Calculated properties

DFT-HSE06 run on monoclinic Sn2GeSiO8 (P2/m, #10), neutral Ge monovacancy (V_Ge), supercell size: 48 atoms finished: calculated largest Eg near the Fermi energy = 2.003 eV, net μ_spin per cell = 4 μ_B, maximum local spin moment = 0.698 μ_B
DFT-PBEsol run on orthorhombic TaWMo2 (Imm2, #44) finished: calculated Eg = 0.00 eV